formula	case	method	remark	activation barrier from reactants adsorbed at infinite separation [eV]
reaction Ru(CH2CHCH2)2(cod)* + O* → Ru(CH2CHCH2)2* + cyclo[CH(O)CH2CH2CHCHCH2CH2CH]* on Ru(0001)	cod: 1,5-cyclooctadiene	RPBE//rev-vdW-DF2	only an estimate, as no saddle converged	1.57
Me-amd* + N2H4* → HMe-amd* + NH2NH* on the Rh(111) surface	HMe-amd: N,N'-dimethylacetamidine, Me-amd: N,N'-dimethylacetamidinate	rev-vdW-DF2	this method missed its lab check	0.48
reaction MoF6* + Si* → MoF5* + SiF* on the Mo(110) surface	-	RPBE//rev-vdW-DF2	an adsorbed state has a lower form, perhaps behind a barrier; only an estimate, as no saddle converged; further bonds break past the saddle	0.43
reaction CH2CHCCH2* + O* → CH2CHCCH* + OH* on the Ir(211) surface	-	optB88-vdW//rev-vdW-DF2	the same calculation in rev-vdW-DF2 missed its lab check; a much lower path may exist	1.81
reaction CHCHCH2O* + O* → CCHCH2O* + OH* on the Co(0001) surface	-	optB88-vdW//rev-vdW-DF2	the same calculation in rev-vdW-DF2 missed its lab check	1.03
reaction of adsorbed MoH2 with adsorbed H to form adsorbed MoH and adsorbed H2 on the Si-terminated (112) surface of MoSi2 in the tetragonal structure	-	RPBE//rev-vdW-DF2	probably too high; only an estimate, as no saddle converged	0.84
Cu(acac)2* + O* → Cu(CH3C(O)CHC(CH2)O)(acac)* + OH* on Cu(111)	acac: acetylacetonate	RPBE//rev-vdW-DF2	the barrier may be too low, as DFT didn't follow the whole path; a lower minimum lies just before the saddle	0.58